formula  case  method  remark  result
adsorbed HCN on Sc–Si-terminated ScSi(010) (lattice constants ordered c < a < b)  -  detailed balance with unit sticking on rev-vdW-DF2  this method missed its lab check on binding energies  log10(kd/s⁻¹) for desorption at 200 °C -2.2; log10(kd/s⁻¹) for desorption at 300 °C 1.1; log10(kd/s⁻¹) for desorption at 400 °C 3.3
amorphous phase of In-Ga-Zn-O with 1:1:4 cation stoichiometry  O atom (bonded to 2 Ga and 1 Zn; 2.81 Å from the defect) at interstitial H (charge -1; as H on metal; nearest metals Ga at 1.5 Å, In at 2.3 Å, Zn at 2.5 Å, Zn at 2.5 Å and Zn at 3.1 Å)  r²SCAN  not checked against measurements; a learned potential made the glass; usually not the lowest form at this charge; includes a lasting rearrangement of the glass; without the cell's charged background, about 0.2 eV higher per unit of positive charge; with the core hole its sign may differ  initial-state O 1s core-level shift (CLS) from the mean O binding energy in the defect-free film 0.02 eV; defect-induced initial-state shift in the O 1s binding energy of the same atom 0.17 eV